Calculated properties

r2SCAN run on La2NiGa2 (C2/m) finished: Vzz(Ni) = -6.01 ×10²¹ V/m², EFG asymmetry parameter η at the Ni site = 0.59, magnitude of CQ(Ni) = 23.5 MHz, highest Ni NQR frequency = 12.4 MHz